Simulation summary

DFT (PBEsol) run on C diffusion along the Σ9 (221)[1-10] symmetric tilt grain boundary in fcc Ir (remark: the same calculation in r2SCAN missed its lab check) finished: activation energy for diffusion along [1-10] (including any defect formation energy) = 0.61 eV, activation energy for diffusion along [11-4] (including any defect formation energy) = 2.45 eV, activation energy difference relative to bulk diffusion, along the easiest direction = -1.13 eV, ΔQ + E_seg for the direction of lowest activation energy, with ΔQ = Q_gb − Q_bulk = -2.84 eV
HSE06 on r²SCAN geometries run on amorphous 1:1:4 indium-gallium-zinc oxide, metal with a share of the trapped electrons at an O vacancy holding one H (charge -1; with two electrons trapped on metals) (remark: such values missed their lab check; a learned potential made the glass; most sites may ionize in a larger cell; some sites include a lasting rearrangement of the glass; most sites are probably less stable than at charge +1) finished: ⁶⁷Zn nuclear quadrupole coupling constant C_Q (mean absolute value, 14 sites with Zn in that position) = 25.9 MHz, lowest absolute value of C_Q(⁶⁷Zn) across 14 Zn-occupied sites = 12.7 MHz, highest absolute value of C_Q(⁶⁷Zn) across 14 Zn-occupied sites = 44.8 MHz, 1σ dispersion in the magnitude of C_Q (e²qQ/h) for ⁶⁷Zn over 14 zinc sites = 11.4 MHz, magnitude of the ⁶⁷Zn quadrupole coupling constant C_Q (e²qQ/h), mean of 9 sites bonded to 3 O = 21.2 MHz
HISS run on hexagonal La2O3 (space group P-3m1), N on O's site, net spin 0 μB at charge +7 and 1 μB at charge +6, in a metastable form at charge +7 (remark: it has rearranged away from the named sites; a lower electronic state was found; one charge is never the lowest (negative U); an unsure charge correction; the host also self-traps holes; such values missed their lab check) finished: Franck-Condon photoionization energy for hole release from charge +7 = 2.11 eV
PBEsol on HSE06 geometries run on α-Al2O3 (space group R-3c), osmium incorporated on the aluminum sublattice (OsAl), charge +2, spin 3/2, about C3 symmetry, nucleus: Os with 6 O at 1.91 to 1.96 Å, part of the defect and with the most spin (remark: transition-metal guests' couplings missed their lab check; the orbital term is left out, and may be large; the isotropic part lacks core polarization) finished: ¹⁸⁹Os hyperfine anisotropy (A_∥ − A_iso)/2 = 0.95 MHz
BEEF-vdW on rev-vdW-DF2 geometries run on clean copper (110) surface, ordered monolayer of the thiol C18H38S (R-SH → RS* + ½ H2, R = octadecyl), 5.58 molecules/nm², 1 per cell (remark: this kind of calculation missed its lab check; without the metal adatoms that real thiolates bind; such changes were mostly too negative; a thicker slab binds a little more weakly) finished: overlayer-induced change in work function ΔW = -0.80 eV
r²SCAN molecular dynamics run on Si(111), with one H on each top Si atom, one impact of a neutral 25 eV Ar atom, incident along the normal, aimed at a point 0.1 Å from the highest Si atom, on a line that passes 0.10 Å from H 1.5 Å above the top and 0.10 Å from Si at the top, slab at 0 K (remark: not checked against measurements; one trajectory, not a mean) finished: exit energy of the reflected Ar = 2.50 eV, Ar energy retention on reflection = 10.0 %, kinetic energy of the H ejected from the front = 4.89 eV, exit angle of the H ejected from the front (from the normal) = 45 degrees, angle between the outgoing direction of the reflected Ar and the surface normal = 2 deg, change in flight direction of the Ar projectile on reflection = 178 deg
HSE06 on r²SCAN geometries run on amorphous In-Ga-O with In:Ga = 1:5, Ga atom (bonded to 5 O at 1.81 to 2.20 Å), quenched, defect-free, sample ID 5 (remark: such values missed their lab check; a learned potential made the glass; the sign means little, as η is near 1) finished: ⁷¹Ga quadrupole coupling C_Q (eQV_zz/h) = -24.1 MHz
DD-PBE0 run on an O vacancy holding one H in amorphous In-W oxide (In:W = 14:1) (remark: a learned potential made the glass; not checked against measurements; only 6 of 12 sites gave a value) finished: standard deviation over vacancy sites of the energy change per H on trapping H from H2 gas, charge +2 for the empty and +1 for the filled vacancy, Fermi level at the conduction band minimum (CBM) = 0.22 eV
r²SCAN with HSE06 band edges run on wurtzite BeO, strontium incorporated on the beryllium sublattice (SrBe), using elemental reference phases for the atomic chemical potentials (remark: not converged with the cell's size; not checked against measurements) finished: defect formation energy E^f for a mid-gap Fermi level = 5.66 eV, q minimizing the formation energy E_f(q) at E_F = E_g/2 above the VBM = 0.00 e
hybrid DFT (HSE06) run on amorphous Al2O3 with an amorphous HfO2 overlayer, O atom (bonded to 4 Hf at 2.02 to 2.80 Å; 6.0 Å from the defect's centre; 5.5 Å into the amorphous HfO2 from the interface) at an O vacancy (charge -2; 0.5 Å into the amorphous HfO2 from the interface) in a stack (remark: one small model of the interface; includes a wider rearrangement of the stack) finished: oxygen partial atomic charge (IAO scheme, ground state) = -0.77 e
r²SCAN+rVV10 run on bare rutile GeO2(110), etch step *OH + *OH → *O + H2O(g) (H2O forming from OH and a neighbouring OH; once the site has reacted with 2 HCl), 1.07 nm² cell (remark: not checked against measurements; other bonds change too; sensitive to the slab's thickness; the initial surface may have a lower form) finished: reaction energy (to the separated products, at the best site found) = 2.35 eV
ωB97M-V/C-PCM//B3LYP-D4 run on In–N bond breaking in InCl2(H2O)-NHIn(OH)2(H2O) (InN model cluster) by H2O2(aq) with its O–O bond retained, pathway with the entering group first bound to the metal, at 1 M etchant with 3 more explicit waters (remark: this method missed its lab check; the change with temperature is unreliable; the metal has fewer neighbors than in many solids, so may react far more easily than its film; the metal may hold too few waters; ωB97M-V's barriers on metals are below measured ones; forms with a further bridge, which can be much lower, were left out) finished: log10 k (Eyring, per bond, k in s⁻¹, 80 °C, 1 M etchant) = 3.6